compound	case	functional	remark	result
Si-terminated ZrSi2(021) slab with Ge substituted at one Si site 5.6 Å below the surface	axes c < a < b	BEEF-vdW on rescaled rev-vdW-DF2 geometries	the same calculation in rev-vdW-DF2 missed its lab check on pure metals	substitution energy (Ge taken from solid Ge, Si returned to solid Si) 0.25 eV
gas-phase dissociative ionization e⁻ + Te(iPr)F → TeF + iPr⁺ + 2 e⁻	-	CCSD(T)//ωB97X-D3(BJ)	not checked against measurements	thermochemical threshold energy at 0 K 9.60 eV
bare Co(0001) surface	adsorbed product of the step EtSH → SEt* + H* (EtSH dissociates at a bond to H), adsorbed at an areal density of 1.19/nm²	r²SCAN on r²SCAN+rVV10 geometries	the product may have lower forms	work function with the adsorbate 3.28 eV
the reaction tmm* + O* → CH2C(CH)CH2* + OH* on Mo(111)	tmm: trimethylenemethane	harmonic transition-state theory on rev-vdW-DF2	this method missed its lab check on barriers	log10 of the forward rate constant in s⁻¹ (200 °C, per site at unit coverages) 1.7; log10 of the forward rate constant in s⁻¹ (300 °C, per site at unit coverages) 3.6; log10 of the forward rate constant in s⁻¹ (400 °C, per site at unit coverages) 4.9; log10 of the backward rate constant in s⁻¹ (300 °C, per site at unit coverages) 8.9